With RPBE, we obtain for the PH3 adsorption complex on clean Ir(111) (coverage 0.98 per nm², reacted: split into PH2 (on Ir) and H (on Ir), 1 P-H bond opened) (remark: the same calculation in r2SCAN+rVV10 missed its lab check; other products may be lower) an adsorption energy of the reacted state relative to the gas-phase molecule (negative if exothermic) of -1.77 eV.
Calculations on CCHC(CC)CHCHCC adsorbed on Ru(0001) precovered with 9.8 O per nm² (1.02 nm² cell) with r2SCAN+rVV10//rev-vdW-DF2 (remark: the same calculation in rev-vdW-DF2 missed its lab check on clean surfaces; the layer rearranges into a higher form than its reference, and a lower one may exist; an adsorbed state may be short-lived) yield an E_form using CH4 gas and H2 gas as references of 15.11 eV and a change in adsorbate binding energy from the clean surface (positive = weakened, negative = strengthened) of 4.16 eV.
Calculations on the Σ9 (7 7 10)/(-1 -1 14)[1-10] asymmetric tilt grain boundary in bcc Mo with PBEsol + Landauer transport (remark: the same calculation in r2SCAN missed its lab check) yield a RA product of 1.12 fΩ m², a mean electron reflection probability for incidence from the (7 7 10) grain of 58.1 %, a mean electron reflection probability for incidence from the (-1 -1 14) grain of 58.9 % and an area-normalized Landauer conductance of 0.5226 ×10¹⁵ S/m².
With r2SCAN-D4//ωB97X-D3(BJ), we obtain for the gas-phase dissociation SiFClBrI → SiFBrI + Cl (remark: not checked against measurements) a bond dissociation energy at 0 K of 4.48 eV.
Calculations on tetragonal (P42/nmc) ZrO2 with La on 12.5% of the cation sites, Si on 6.25% of the cation sites and compensating vacancies on 3.12% of the O sites (stress-free, one quasi-random Zr26La4Si2O62 cell) with r2SCAN+rVV10 (remark: the tetragonal cell is distorted, and is tetragonal only on average) yield a volumetric mass density of 5.917 g cm⁻³ and an effective polar phonon wavenumber of 273 cm⁻¹.
Calculations on the reaction Al(EtCp)I* → AlI* + (EtCp)* on Al/Co-terminated CoAl(110) with RPBE//rev-vdW-DF2 (remark: this method puts whole depositions too far uphill) yield a reaction energy at infinite separation of the adsorbed species of -0.16 eV.
With r²SCAN, we obtain for a C DB backed by three Si atoms near the 4H-SiC(0001)/Al2O3 interface (1.0 Å into the 4H-SiC from interface 2, the C face, (000-1), of 4H-SiC against Al2O3, total charge +1, reaction: C-H → bare C + H in a nearby bond) (remark: one path at one site in one model; the products have a lower arrangement; the same calculation in HSE06 missed its lab check) a reverse energy barrier of 1.81 eV.
Calculations on the reaction OH* + PhPO3H2 → C6H6O3P* + H2O (PhPO3H2 = phenylphosphonic acid) on amorphous HfO2 with 6.7 OH per nm² (1.19 nm² cell) with optB88-vdW//r2SCAN+rVV10 (remark: not checked against measurements; one patch of a glass that a learned potential made; other bonds change too) yield an overall reaction energy, separated reactants to separated products of -0.11 eV and a desorption energy of the gaseous by-product of 2.03 eV.